DFT results

crystal, symmetry, system, method, remark, result
L12 Ni3In, -, -, DFT-LDA, -, density of states within about 0.4 eV of the Fermi level 1.240 states/eV per atom; spin polarisation near the Fermi level -19.45 %; largest spin moment on one atom 0.194 μB
dihafnium sulfide, P-3m1, "(11-20) surface plane, 5.1 Å slab", r²SCAN, -, work function 3.51 eV
RbScIn2Cl6, R3, "Pb replacing In (Pb_In) (site 2 of 2), 1 of 6 replaced", HSE, -, calculated widest gap near the Fermi level 2.254 eV; calculated gap between filled and empty levels 1.640 eV; net spin moment of the cell 1 μB; largest spin moment on one atom 0.390 μB
Au3In4Sn2, I-4m2, "(100) surface plane, 9.3 Å slab", r²SCAN, -, density of states within about 0.2 eV of the Fermi level 0.384 states/eV per atom
ScZn2, P63/mmc, "(10-10) surface plane, 9.0 Å slab", r²SCAN, -, surface energy 1.36 J/m2
Pb3ZnSTe3, Amm2, -, WC, -, energy of formation -0.35 eV/atom
monoclinic Ga2S3, Cc, "Te substituting for Ga (site 1 of 2), 1 in 24", HSE, -, lattice constant a 11.48 Å; lattice constant b 6.541 Å; lattice constant c 7.103 Å; mean distance from the doped site to its 4 nearest neighbours 2.679 Å; change in volume per atom 1.797 %
Ba2BiSbO6, C2/m, "(010) surface, 6.0 Å film", HSE, -, calculated band gap 3.71 eV
Cr2Co, I4/mmm, -, r²SCAN-L, doubtful: it includes the strain energy of another functional's geometry, energy of formation 0.17 eV/atom
YAgOSe, R-3m, "(11-20) surface plane, 9.9 Å slab", HSE, -, electron affinity 3.67 eV
Sc5PdNi4, P4/mmm, -, GGA-PBEsol, -, density of states within about 0.2 eV of the Fermi level 0.671 states/eV per atom
TiTaGe, P31m, "neutral Ta vacancy defect (Vac_Ta), relative to the pure elements, supercell of 27 atoms", optB88-vdW, doubtful: it includes the strain energy of another functional's geometry, defect formation energy 1.65 eV